We ran r2SCAN meta-GGA on thortveitite-type In2Ge2O7 (C2/m) and found that its calculated minimum direct band gap is 2.75 eV. When it is measured, the band gap is 4.43 eV.
We ran HSEsol on cubic Y2Ni2O7 (Fd-3m) and found that its calculated minimum direct band gap is 1.93 eV, its density is 5.96 g/cm³ and its E_hull (compound itself excluded from the hull) is 102 meV/atom.
We ran HSE06 hybrid DFT on skutterudite CoAs3 and found that its calculated minimum direct band gap is 0.66 eV. In the lab, it shows a band gap of 0.18 eV (skutterudite, polycrystal, hot-pressed, thermal gap from resistivity).
When tetragonal Cs2CaH4 (I4/mmm) is calculated with HSE06 hybrid DFT, the calculated minimum direct band gap is 4.08 eV.
We ran HSE06 hybrid DFT on triclinic Na8CdSb2O10 (P-1) and found that its calculated minimum direct band gap is 3.71 eV.
When scheelite-type SrMoO4 (I41/a) is calculated with HSE06 hybrid DFT, the calculated minimum direct band gap is 5.25 eV.
We ran HSE06 hybrid DFT on hexagonal RaSnO3 (P63/mmc) and found that its calculated minimum direct band gap is 3.22 eV.
When CsNaO (R-3m) is calculated with HSE06 hybrid DFT, the calculated minimum direct band gap is 2.88 eV.
We ran HSEsol on rhombohedral ordered Sn0.25Ge0.75Te (R3m) and found that its calculated minimum direct band gap is 0.18 eV, its density is 6.28 g/cm³ and its E_hull (compound itself excluded from the hull) is 32 meV/atom.
When triclinic Cu2Ti5O11 (P-1) is calculated with r2SCANh, the calculated minimum direct band gap is 2.08 eV, the density is 3.89 g/cm³ and the E_hull (compound itself excluded from the hull) is 59 meV/atom.
When Al2Cr3O12 (Pbcn) is calculated with HSE06 hybrid DFT, the calculated minimum direct band gap is 3.78 eV.
When tetragonal VSbO4 (I41/amd) is calculated with HSE06 hybrid DFT, the calculated minimum direct band gap is 2.41 eV.